DFT results

Formula; Space group; System; Method; Result
orthorhombic CsYbI3; #62; (001) slab, 8.3 Å film; r2SCAN; electron affinity (EA) 1.9 eV
hexagonal MnPt3; #194; (0001) slab, 4.5 Å film; PBEsol; E_vac − E_F 5.3 eV
tetragonal MgPd9Zn2; #123; aluminum dopant on a zinc site, 1 in 8; r2SCAN; "unit cell dimension a 3.897 Å; length of lattice vector c 11.65 Å; mean distance between the dopant and its 12 nearest neighbours 2.729 Å; relative variation of the volume per atom 0.018 %"
Zr4Sb2AsP; P-3m1; neutral Zr vacancy (3-fold site), 32-atom cell; r2SCAN; "average outward breathing displacement of the defect's nearest neighbours -0.018 Å; maximum host-atom displacement Δr_max 0.065 Å"